Crystal, Symmetry, Method, Plasma frequency [eV], Rms Fermi velocity [×10⁵ m/s], Resistivity times mean free path [×10⁻¹⁶ Ω m²], Lowest plasma frequency [eV], Highest plasma frequency [eV], Resistivity times mean free path along best axis [×10⁻¹⁶ Ω m²]
Ti2V3Mn, R-3m, DFT (r2SCAN), 3.48, 2.38, 10.5, 3.18, 3.62, 9.93